Simulation summary

When H3O⁺-assisted cleavage of the Ga–O bond by HF in water for the Ga(OH)2(H2O)-OGa(OH)2(H2O) cluster model of Ga2O3 (3 additional explicit water molecules, 1 M preassociated etchant, incoming ligand binds to the metal first) is calculated with PBE0-D3(BJ)/SMD//B3LYP-D4 (remark: this method missed its lab check; the metal has fewer neighbors than in many solids, so may react far more easily than its film; the metal may hold too few waters; ωB97M-V's barriers on metals are below measured ones; forms with a further bridge, which can be much lower, were left out), the maximum Gibbs energy rise from the reactants or any minimum to a later transition state at 25 °C is 46.2 kJ mol⁻¹ and the log10 of the Eyring rate constant per bond (s⁻¹) at 25 °C and 1 M preassociated etchant is 4.7. When the reaction O-H* + Hf(MeCp)2Me2 → O-Hf(MeCp)Me2* + MeCpH (Hf(MeCp)2Me2 = dimethylbis(methylcyclopentadienyl)hafnium) on methylated amorphous SiO2 with 2.8 × 10¹⁴ Si-CH3/cm² and 1.4 × 10¹⁴ OH/cm² (SiOCH model) (simulation cell cross-section 1.45 nm²) is calculated with r²SCAN+rVV10 (remark: one patch of a glass that a learned potential made; the slab may have a lower form), the d_TS(H–C) of the bond formed in the reaction is 1.37 Å, the d_TS(Hf–O) of the bond formed in the reaction is 2.24 Å, the O–H separation at the saddle point for the bond that breaks is 1.26 Å and the lower bound on the saddle-point imaginary frequency is 948 1/cm. We ran ωB97M-V//r²SCAN+rVV10 on the reaction BuCCH → C6H10* (in which the surface's Si-N bond parts; BuCCH = 1-hexyne) on a-Si3N4 with 4.3 NH2/nm² and 4.3 NH/nm² (simulation cell cross-section 1.16 nm²) (remark: not checked against measurements; its edge-sharing tetrahedra may be unusually reactive; one patch of a glass that a learned potential made; the slab has a lower form) and found that its reaction energy from the separated reactants to the adsorbed products is -1.61 eV. We ran LAK on r²SCAN geometries on Ge (Fd-3m) substitutionally doped with 1.4×10²¹ cm⁻³ As (3.12 at.%) (regularly spaced neutral dopants, constrained to the pristine r2SCAN cell, no SO coupling, CBM assigned to the L point) (remark: the same calculation in HSE06 missed its lab check; the sampled k-points may miss some valleys) and found that its m*_opt (electrons) is 0.217 m₀ and its bare plasma frequency ω_p is 2.94 eV. When the vapor-phase oxidative addition (OA) step RhCl(CO)2 + SiH4 → RhH(SiH3)Cl(CO)2 is calculated with ωB97M-V//ωB97X-D3(BJ) (remark: this method missed its lab check on activation energies; a lower saddle may exist), the TS enthalpy at 298 K relative to separated reactants (singlet pathway, step 2 of 2) is -69.6 kJ mol⁻¹. We ran ωB97M-V/SMD//B3LYP-D4 on the aqueous cleavage of the Si-C bond of Si(OH)3-C(SiH3)3 (a cluster model of SiC or SiCO) by acid hydrolysis with H3O⁺ (3 further explicit waters, etchant at 1 mol/L, associative path) (remark: this method missed its lab check; probably too high, as the hydronium must stay beside the bond) and found that its maximum Gibbs energy rise from the reactants or any minimum to a later transition state at 25 °C is 176.6 kJ mol⁻¹, its log10 of the pseudo-first-order Eyring rate constant per bond in s⁻¹ at 25 °C and 1 mol/L etchant is -18.1 and its common logarithm of the per-bond second-order rate constant k_2 in L mol⁻¹ s⁻¹ (Eyring theory, 25 °C, infinite dilution) is -18.1. When L12 Pd3Sc (Pm-3m, no. 221) (geometry optimized at the r²SCAN level) is calculated with PBEsol + Boltzmann transport with a constant relaxation time (remark: the same calculation in r2SCAN missed its lab check on Hall coefficients for a constant mean free path), the normal Hall coefficient at 295 K (low field, negative for n-type conduction) is 1.42 ×10⁻¹⁰ m³/C. We ran DFT-r2SCAN on an O atom (bonded to 2 In, 1 Ga and 1 Zn at 1.87 to 2.43 Å) in amorphous In-Ga-Zn oxide (In:Ga:Zn = 5:1:3) (defect-free, quenched sample 2) (remark: such values missed their lab check; a learned potential made the glass) and found that its C_Q(¹⁷O) is 1.92 MHz and its EFG asymmetry parameter η is 0.86. When the aqueous cleavage of the Ge-O bond of GeF3-OSiH3 (a cluster model of SiGe's oxide) by HF (3 further explicit waters, etchant at 1 mol/L, associative path) is calculated with r²SCAN-D4/SMD//B3LYP-D4 (remark: this method missed its lab check), the G_rel of the 5th TS (Ge-O bond scission, T = 25 °C, referenced to separated reactants) is -17.0 kJ mol⁻¹ and the Gibbs energy ΔG of the post-reactive complex relative to the reactants at infinite separation (25 °C) is -57.1 kJ mol⁻¹. When Sb_Zr in m-ZrO2 (q = +1, without scattering by free carriers, defect density 1e20 cm^-3, a < b < c setting) is calculated with HSE06 (partly with r²SCAN force constants) + T-matrix and Boltzmann transport (remark: the same calculation in r2SCAN missed its lab check on dopants that give free carriers; the defect's scattering is probably a little low; the host's anharmonic force constants fit less well than usual), the a-axis phonon thermal conductivity at room temperature is 8.84 W/m·K, the b-axis lattice thermal conductivity κ_lat at room temperature is 10.7 W/m·K and the κ_ph (⊥ ab, T = 300 K) is 8.02 W/m·K. We ran r²SCAN+rVV10 on AlCl3 adsorbed on OH-terminated amorphous HfO2 (6.7 OH nm⁻²) (molecular adsorbate, areal density 0.84 nm⁻²) (remark: not checked against measurements; one small patch, and a learned potential made the glass; counts from the monomer, though the vapour can be largely dimers; a bond of the surface opens) and found that its energy of adsorption, negative when adsorption is favorable is -2.95 eV. When Mg at the Σ17 (530)[001] symmetric tilt grain boundary in bcc Mo (one solute atom per 0.87 nm²) is calculated with DFT-PBEsol (remark: only its sign in r2SCAN was checked against measurements), the change in ideal work of separation per segregant atom, Rice-Wang thermodynamic model, segregant at its most favourable site on either fracture surface (negative if embrittling) is -1.96 eV. We ran DFT-PBEsol on a 2-atom Pt cluster on hydroxylated α-Al2O3(0001), with 15.3 bridging OH per nm² (lowest form found, unreacted with the surface) (remark: the same calculation in r2SCAN+rVV10 missed its lab check; the program warned about an electronic state) and found that its average binding energy per atom of the supported cluster, free-atom reference (positive = bound) is 3.06 eV. We ran ωB97M-V//r²SCAN+rVV10 on O3 adsorbed on a free monolayer of MoS2, with one top S in 16 missing (coverage 0.72 per nm², reacted: split into O (on Mo) and O2 (unbound), 1 O-O bond opened) (remark: not checked against measurements; other products may be lower) and found that its reactive chemisorption energy, gas-phase reference (negative = exothermic) is -6.62 eV. When [Fe(CN)(H2O)5]+ in water (octahedral, quintet, ligand bound by 1 C; ligand, in any protonation state: cyanide) is calculated with B3LYP-D4/C-PCM with no outer waters, the maximum harmonic frequency ω_max is 3834 1/cm. We ran optB88-vdW//rev-vdW-DF2 on CHCHCHCHCH adsorbed on Ni-terminated δ-Ni2Si(100) (axes b < a < c) (remark: the same calculation in rev-vdW-DF2 missed its lab check) and found that its formation energy (reference species: CH4(g), H2(g)) is 5.43 eV. When the reaction MoCl5 → MoCl4* + Cl* at a full inhibitor layer of 3-hexyne (bound by hexyne + H* → C6H11*; 2.7 per nm²), less one molecule per cell, on Mo native oxide, modeled as a-MoO3 with 4.1 OH/nm² (1.46 nm² periodic slab, gas held at 10 Pa) is calculated with transition-state theory on optB88-vdW//r²SCAN+rVV10 (remark: not checked against measurements; a product has no bond to the surface, and might desorb; one patch of a glass that a learned potential made; the product can fall back, so it assumes a further step that takes 1 s; the top may be a constrained point on the way into the layer; with estimated vibrations), the lg(r_net / s⁻¹) per site, competing pathways excluded, T = 250 °C is 1.8, the lg(r_net / s⁻¹) per site, competing pathways excluded, T = 400 °C is -1.9 and the lg(r_net / s⁻¹) per site, competing pathways excluded, T = 550 °C is -4.3. We ran PBE0-D3(BJ)//ωB97X-D3(BJ) on the gas-phase ion-pair formation e⁻ + Co(CO)2(NO)(CNMe) → Co(CO)(NO)(CNMe)⁻ + CO⁺ + e⁻ (CNMe: methyl isocyanide) (remark: not checked against measurements; the double hybrid and the other functionals disagree) and found that its thermodynamic threshold energy at 0 K is 14.21 eV. We ran r²SCAN+rVV10 on (0001)-oriented wurtzite Al0.67Sc0.33N between shorted (110)-oriented molybdenum electrodes (8 cation planes thick, ordered alloy with zigzag chains of the rarer cation, bcc Mo strained to fit the film, abrupt single-domain model, with 2/3 N added for each outermost cation at its top interface, polarized toward the top interface, planes counted from the interface that the polarization points away from) (remark: not checked against measurements) and found that its g(E_F) for cation layer 7 is 0.0015 per eV per cation and its g(E_F) for cation layer 8 is 0.030 per eV per cation. We ran transition-state theory on ωB97M(2)//PBE0-D3(BJ) with Lindemann falloff on the gas-phase reaction SiHBr3 → SiBr2 + HBr (remark: the same calculation in ωB97M-V missed its lab check on main-group rates) and found that its log₁₀ of the unimolecular rate constant k_uni (s⁻¹) at 300 °C in 100 Pa of N2 is -10.4. We ran HISS on the (Vac_N–Sc_Ga) defect complex in wurtzite GaN (P63mc, no. 186) (net magnetization 0 μB (q = +3), 1 μB (q = +2), metastable geometry for q = +3) (remark: the pair isn't bound at some charges; such values missed their lab check) and found that its PL FWHM (0 K, electron capture, initial charge +3) is 0.39 eV. We ran optB88-vdW//rev-vdW-DF2 on the surface dissociation step SiCl3* + * → SiCl2* + Cl* on Co/Si-terminated CoSi(100) (remark: not checked against measurements) and found that its surface reaction energy ΔE, each adsorbate in its own cell is 0.19 eV. When the gas-phase ion-pair process e⁻ + FeO(OH) → FeO⁺ + OH⁻ + e⁻ is calculated with r²SCAN-D4//ωB97X-D3(BJ) (remark: not checked against measurements; a ground state's spin is unsure), the thermodynamic threshold energy at 0 K is 10.88 eV. We ran DFT-PBEsol on polar orthorhombic ZrO2 (space group Pca2_1) with 12.5% of the cations replaced by Gd and 12.5% by Nb (cell and ions relaxed to zero stress, single Zr24Gd4Nb4O64 SQS cell, single-domain state, 1 along the long axis, 3 along P measured from the fluorite phase) (remark: not checked against measurements) and found that its elastic tensor component C11 is 306 GPa, its elastic tensor component C22 is 347 GPa, its elastic tensor component C33 is 328 GPa, its elastic tensor component C23 is 115 GPa, its elastic tensor component C13 is 92 GPa and its elastic tensor component C12 is 122 GPa. We ran PBEsol on rescaled r²SCAN geometries on a freestanding 1.77-nm-thick (110)-oriented thin film of Cu (Fm-3m, no. 225) ([1-10] transport, 14 ML slab, 300 K) (remark: not checked against measurements) and found that its ballistic conductance per unit width is 26.8 G₀/nm, its Sharvin conductance per unit cross section G_Sh/A is 1.18 ×10¹⁵ S/m², its (G_bal/A)/(G_bal/A)_bulk is 0.995 and its conductivity relative to bulk at the same constant relaxation time is 0.929. When the reaction Y(OCH3)2* + F* + CH3OH(g) → Y(OCH3)3* + HF(g) at a top Y atom (originally bonded to 8 F) on YF3(010) surface (1.66 nm^2 surface supercell) is calculated with r²SCAN+rVV10 (remark: not checked against measurements; a state may be metastable), the ΔE of ligand uptake is 0.89 eV. When an O atom (bonded to 2 In and 1 Zn; 3.57 Å from the defect) at interstitial H (charge +1; as a hydroxyl; nearest metals Zn at 2.4 Å, Zn at 2.5 Å, In at 2.8 Å, Ga at 3.0 Å and In at 3.1 Å) in amorphous oxide with a metal composition of In:Ga:Zn = 2:1:2 is calculated with HSE06 on r²SCAN geometries (remark: such values missed their lab check; a learned potential made the glass), the C_Q(¹⁷O) is -6.20 MHz. When an In atom (bonded to 5 O; 3.49 Å from the defect) at an O vacancy holding two H (charge +2; as one H on metal and a hydroxyl; the missing O was bonded to 3 In; nearest metals In at 2.0 Å, In at 2.1 Å, In at 2.3 Å, Zn at 3.1 Å and In at 3.2 Å) in amorphous InGaZnO4 is calculated with HSE06 on r²SCAN geometries (remark: such values missed their lab check, which had only other elements; a learned potential made the glass), the C_Q(¹¹⁵In) is -269 MHz. We ran r²SCAN+rVV10 on polar orthorhombic ZrO2 with Ce substituting for 18.8% of the cations (cell and ions relaxed to zero stress, single Zr26Ce6O64 SQS cell, single-domain state, 1 along the long axis, 3 along P measured from the fluorite phase) (remark: not checked against measurements) and found that its piezoelectric stress constant e33 is -1.64 C m⁻², its piezoelectric stress constant e31 is -1.01 C m⁻², its piezoelectric stress constant e32 is -1.67 C m⁻², its piezoelectric stress constant e15 is -0.11 C m⁻² and its piezoelectric stress constant e24 is 0.76 C m⁻². We ran scalar-relativistic r²SCAN on the N–Mn pair (neutral atoms, isolated) (lowest electronic state found, unrestricted calculation) and found that its mean-square total spin ⟨S²⟩ at a distance of 0.9 Å is 2.00, its mean-square total spin ⟨S²⟩ at a distance of 1 Å is 2.00, its mean-square total spin ⟨S²⟩ at a distance of 1.1 Å is 2.01, its mean-square total spin ⟨S²⟩ at a distance of 1.2 Å is 2.01, its mean-square total spin ⟨S²⟩ at a distance of 1.3 Å is 2.02 and its mean-square total spin ⟨S²⟩ at a distance of 1.4 Å is 6.12. We ran DFT-r2SCAN on an O atom (neighbours Ga at 1.82 Å (which has 4 O), Ga at 1.85 Å (4 O), In at 2.17 Å (5 O)) in amorphous oxide with a metal composition of In:Ga:Zn = 3:1:2 (melt-quench model no. 5, without defects) (remark: not checked against measurements; a learned potential made the glass) and found that its initial-state oxygen 1s core-electron binding energy minus its mean value in the film without defects is 0.58 eV. We ran detailed balance with unit sticking on optB88-vdW//rev-vdW-DF2 on SiCl3I adsorbed on Ru/Si-terminated CsCl-type RuSi(110) (remark: the same calculation in rev-vdW-DF2 missed its lab check on binding energies) and found that its log10 of the desorption rate constant in s⁻¹ at 200 °C is 9.0, its log10 of the desorption rate constant in s⁻¹ at 300 °C is 10.2 and its log10 of the desorption rate constant in s⁻¹ at 400 °C is 11.1.